Simulation summary

* Rh (rhodium metal) (No. 225), interstitial F (F_i) diffusion, at 1 bar F2, assuming a dilute solution and no compound formation: PBEsol + harmonic transition-state theory on rescaled r²SCAN geometries and vibrations (remark: not checked against measurements) common logarithm of the permeability coefficient in atoms per metre per second at 100 °C -37.2, common logarithm of the permeability coefficient in atoms per metre per second at 400 °C -12.8, common logarithm of the permeability coefficient in atoms per metre per second at 800 °C -1.4
* Ir (Fm-3m), P migration by the interstitial mechanism, under 1 bar each of PH3 and H2, as if the solution stayed dilute and no compound formed: PBEsol + harmonic transition-state theory on rescaled r²SCAN geometries and vibrations (remark: not checked against measurements; the small cell strains the interstitial, raising its energy; the small cell strains the saddle, raising its energy) common logarithm of the permeability coefficient in atoms per metre per second at 100 °C -53.7, common logarithm of the permeability coefficient in atoms per metre per second at 400 °C -19.5, common logarithm of the permeability coefficient in atoms per metre per second at 800 °C -3.6